DFT results

Crystal	System	Theory	Remark	Result
*MoF2 + *H → *MoF + *HF on Mo(321)	-	harmonic transition-state theory on rev-vdW-DF2	this method missed its lab check on barriers; the path may rise further; only an estimate, as no saddle converged	log10 of the forward rate constant in s⁻¹ (200 °C, per site at unit coverages) -9.7; log10 of the forward rate constant in s⁻¹ (300 °C, per site at unit coverages) -5.9; log10 of the forward rate constant in s⁻¹ (400 °C, per site at unit coverages) -3.2; log10 of the backward rate constant in s⁻¹ (300 °C, per site at unit coverages) 6.0
the reaction N2H4* → 2 NH2* on Ru(0001) precovered with 11.8 O per nm²	1.02 nm² cell	harmonic transition-state theory on RPBE//rev-vdW-DF2	the layer rearranges into a higher form than its reference, and a lower one may exist	log10 of the forward rate constant in s⁻¹ (200 °C) 0.8; log10 of the forward rate constant in s⁻¹ (300 °C) 2.8; log10 of the forward rate constant in s⁻¹ (400 °C) 4.3; log10 of the backward rate constant in s⁻¹ (300 °C, per site at unit coverages) -1.2
C2H4_ad → 2 CH2_ad on Rh(111)	-	harmonic transition-state theory on r²SCAN+rVV10//rev-vdW-DF2	the same calculation in rev-vdW-DF2 missed its lab check on barriers; the slab's lower magnetic state isn't used	log10 of the forward rate constant in s⁻¹ (200 °C) 0.2; log10 of the forward rate constant in s⁻¹ (300 °C) 2.4; log10 of the forward rate constant in s⁻¹ (400 °C) 3.9; log10 of the backward rate constant in s⁻¹ (300 °C, per site at unit coverages) 2.1; log10 of the reaction probability per collision from the gas (300 °C) -1.0
*CH2CHCCH + *O → *CHCHCCH + *OH on Ir(211)	-	harmonic transition-state theory on r²SCAN+rVV10//rev-vdW-DF2	the same calculation in rev-vdW-DF2 missed its lab check on barriers	log10 of the forward rate constant in s⁻¹ (200 °C, per site at unit coverages) -3.6; log10 of the forward rate constant in s⁻¹ (300 °C, per site at unit coverages) -0.6; log10 of the forward rate constant in s⁻¹ (400 °C, per site at unit coverages) 1.5; log10 of the backward rate constant in s⁻¹ (300 °C, per site at unit coverages) -0.8